formula & method & remark & result \\
\hline
gas-phase reaction Zr(nPr)4 → Zr(nPr)3 + nPr & r²SCAN-D4//PBE0-D3(BJ) & not checked against measurements & bond dissociation enthalpy at 298 K 269.7 kJ/mol \\
gas-phase reaction NbCl5(OMe2) → NbCl5 + Me2O & ωB97M-V//PBE0-D3(BJ) & not checked against measurements & bond dissociation enthalpy at 298 K 76.6 kJ/mol; Gibbs energy of reaction at 298 K and 1 bar 30 kJ/mol; Gibbs energy of reaction at 500 K and 1 bar -2 kJ/mol; Gibbs energy of reaction at 700 K and 1 bar -32 kJ/mol \\